RhCdH [#123] / r2SCAN / shear modulus of elasticity 51 GPa / elastic modulus (E) 136 GPa